Crystal & System & Theory & Remark & Gibbs energy of the reactant complex relative to the separated reactants (25 °C) [kJ/mol] & Gibbs energy of the first transition state relative to the separated reactants (Si-F forms and H transfer, 25 °C) [kJ/mol] & Gibbs energy of the first intermediate relative to the separated reactants (adduct, 25 °C) [kJ/mol] & Gibbs energy of the second transition state relative to the separated reactants (H transfer, 25 °C) [kJ/mol] & Gibbs energy of the second intermediate relative to the separated reactants (adduct, 25 °C) [kJ/mol] & Gibbs energy of the third transition state relative to the separated reactants (Si-B breaks, 25 °C) [kJ/mol] \\
\hline
HF$_2$⁻ attack on the Si-B bond of the SiF$_3$-BH$_3$⁻ cluster, a model of B-doped Si, in water & 1 M etchant, 3 more waters treated explicitly, associative channel & r2SCAN-D4/SMD//B3LYP-D4 & this method missed its lab check; continuum solvation is poor at so high a charge & 33.0 & 66.6 & 60.3 & 88.3 & 2.2 & 32.0 \\